First-principles data

r2SCAN+rVV10 run on one Mg atom on free-standing monolayer 1H-WSe2 with O in place of one Se of the upper face (remark: not checked against measurements) finished: activation energy for passing through the sheet from above, starting from the landing site = 4.42 eV, through-layer migration barrier for an atom landing on the lower face, relative to its landing site = 3.77 eV
r2SCAN+rVV10 run on freestanding (110)-oriented film of rocksalt GaN (Fm-3m, 5 cation layers thick), clean surface (remark: not checked against measurements; it may have no barrier to the lower form; only metastable) finished: mean bond distance from surface N to its 4 nearest-neighbor cations = 2.05 Å, average q_Bader of surface N bound to 4 cations = -1.44 e
HSE06-D3(BJ)//r2SCAN+rVV10 run on amorphous Ta2O5 with 4.7 OH per nm², reaction O-H* + MoOCl4 → O-MoOCl3* + HCl, 1.27 nm² cell (remark: r2SCAN+rVV10 missed its lab check on barriers; a lower path may exist; a proton moves first, over the path's highest saddle; one patch of a glass that a learned potential made; other bonds change too; the slab has a lower form) finished: transition-state energy (relative to the separated reactants, after a proton's move) = -1.59 eV
r2SCAN+rVV10 run on a free-standing (101) film of 6 cation layers cut from rutile (P42/mnm) TiO2, 2×1 cell, with 1 × (O replaced by 2 F) on each face per 50 Å² cell (remark: the same calculation in HSE06 missed its lab check; the k-mesh can miss a band edge) finished: ionization energy (IE) from the bulk VBM to the mean vacuum level of the two faces = 7.65 eV
harmonic transition-state theory on RPBE//rev-vdW-DF2 run on the reaction HfNCl2* → HfNCl* + Cl* on Hf/N-terminated HfN(100) (remark: the program warned about an electronic state) finished: log10 k_fwd (s⁻¹) at 200 °C = 2.4, log10 k_fwd (s⁻¹) at 300 °C = 4.2, log10 k_fwd (s⁻¹) at 400 °C = 5.5, log10 of the reverse rate coefficient in s⁻¹ per surface site at 300 °C, for unit coverages of the reacting species = 5.7
r2SCAN-D4//ωB97X-D3(BJ) run on gas-phase dissociative ionization e⁻ + SnMe3I → SnMe2I + CH3⁺ + 2 e⁻ (remark: not checked against measurements) finished: 0 K thermochemical threshold energy = 12.74 eV
transition-state theory on optB88-vdW//r2SCAN+rVV10 (no better than guessing on published processes) run on pristine Ru(0001) compared to a-SiO2 with a surface OH density of 4.1 per nm², initial uptake of (cyclopentadienyl)tris(dimethylamido)hafnium after the inhibitor butanal (100 Pa; a layer with a one-molecule gap in each cell wherever it stays), p_precursor = 10 Pa (remark: r2SCAN+rVV10 missed its lab check on sticking probabilities; first steps on ideal surfaces, not a film's selectivity; one patch of a glass that a learned potential made; the slab has a lower form; this approach missed its lab check on selectivity; uptake on Ru(0001) may be too high) finished: log10 of the Ru(0001)/SiO2 uptake rate ratio at 150 °C = -3.6, log10 of the Ru(0001)/SiO2 uptake rate ratio at 250 °C = -5.0, log10 of the Ru(0001)/SiO2 uptake rate ratio at 350 °C = -5.9
LAK + Boltzmann transport with a constant relaxation time run on Al3CuLa (space group I4mm), after r2SCAN structural relaxation (remark: the same calculation in r2SCAN missed its lab check on Hall coefficients for a constant mean free path) finished: ordinary low-field Hall coefficient RH for B ∥ a at 295 K (negative for electrons) = 1.64 ×10⁻¹⁰ m³/C, initial slope dρ_H/dB of the ordinary Hall resistivity at 295 K for B ∥ c (negative if electron-like) = 0.546 ×10⁻¹⁰ m³/C, orientation-averaged normal Hall coefficient at 295 K (low field, negative for n-type conduction) = 1.27 ×10⁻¹⁰ m³/C